[RPBE on r2SCAN+rVV10 geometries] wurtzite Al0.67Sc0.33N(0001) thin-film capacitor with its top and bottom Mo(110) electrodes shorted together, 8 cation planes thick, ordered alloy with zigzag chains of the rarer cation, bcc Mo strained to fit the film, abrupt single-domain model, with Pt in place of the metal of the electrode's first plane at its top interface, polarized away from the top interface (remark: not checked against measurements; an electrode reconstructed): n-type barrier-height shift at the top interface compared with the unmodified one = 0.74 eV